Calculated properties

crystal  space group  case  method  remark  magnetic moment [μB/atom]  measured
tetragonal Fe₄CoNi₁₅  P4/mmm, no. 123  under an applied pressure of 12 GPa  PBEsol  -  1.11  -
Pt4NiCd  P4/mmm  -  HSE06  doubtful  0.29  -
L12 Fe₃Pt  Pm3̄m, no. 221  ε_biax = +0.5% in the (111) plane  PBEsol  -  2.10  unstrained Fe3Pt (Cu3Au (L1_2) type, ordered, Pm-3m): saturation moment per atom = 2.2 μB (extrapolated to 0 K, magnetization)
cubic HfCrRuAl  F4̄3m, no. 216  noncollinear tetrahedral spin configuration  PBEsol  -  0.00  -